First-principles data

[PBEsol] monoclinic BaNiPdAs2 (P2_1/m), 1/1 SL: mean distance from Ni to its 4 nearest neighbours = 2.360 Å, mean distance from Pd to its 4 nearest neighbours = 2.498 Å